formula	symmetry	system	theory	frequency of the lowest Γ-point optical mode (negative values denote imaginary frequencies) [cm⁻¹]
BaAu2Sb2	P21/m	-	DFT (r2SCAN)	33.41
HfAl5	Cmmm	+1% axial strain in the [001] direction	PET-OMat-S (machine-learned potential)	154.0